DFT results

HSE06@PBE run on MoTe2, sheet, two layers, parallel, Te over Te (remark: doubtful: the step to a band edge, which was taken from another method's bands, may not hold here) finished: electron affinity = 3.4 eV
PBEsol+D3 run on InS, two-dimensional crystal finished: electron affinity = 4.8 eV
PBE+D3(BJ) run on WSeTe, sheet, two layers, turned 180°, Te over Se (remark: doubtful) finished: electron affinity = 4.4 eV
PBE+D3(BJ) run on WS₂, two-dimensional crystal, double layer, interlayer rotation 180°, S at the W top site finished: electron affinity = 3.9 eV
r²SCAN+D3(BJ) run on InGaSe2, sheet, two layers, parallel, Se over In (remark: doubtful) finished: electron affinity = 4.6 eV
HSE06 hybrid DFT run on WSTe, two-dimensional crystal, double layer, 180° relative rotation, S facing a hollow of the other layer (remark: doubtful) finished: electron affinity = 2.9 eV
rVV10 run on BiSbSe₂Te, two-dimensional crystal, bilayer, parallel stacking, Se over Bi finished: electron affinity = 5.0 eV
PBE+D3(BJ) run on PtSe₂, two-dimensional crystal, bilayer, parallel stacking, Se over Pt finished: electron affinity = 4.5 eV
GGA-PBE run on HfSe₂, two-dimensional crystal, bilayer, parallel stacking, Se over Se finished: electron affinity = 5.0 eV
PBE+D3(BJ) run on Bi₂Te₂Se, two-dimensional crystal finished: electron affinity = 4.4 eV
HSE06@PBE run on Ga₂SeS, two-dimensional crystal, bilayer, parallel stacking, S over Ga (remark: doubtful) finished: electron affinity = 3.4 eV
HSE06 hybrid DFT run on InSe, two-dimensional crystal, double layer, 180° relative rotation, Se facing a hollow of the other layer finished: electron affinity = 4.3 eV
DFT-LDA run on InGaS₂, two-dimensional crystal, bilayer, parallel stacking, S above subsurface S (remark: doubtful) finished: electron affinity = 4.6 eV
HSE06 hybrid DFT run on SnS₂, two-dimensional crystal, bilayer, parallel stacking, S above subsurface S finished: electron affinity = 5.0 eV
PBE+D3(BJ) run on Ga2TeSe, sheet, two layers, parallel, Se over Te (remark: doubtful) finished: electron affinity = 3.8 eV
r²SCAN+rVV10 run on WSSe, two-dimensional crystal, double layer, interlayer rotation 180°, Se at the S top site (remark: doubtful) finished: electron affinity = 4.7 eV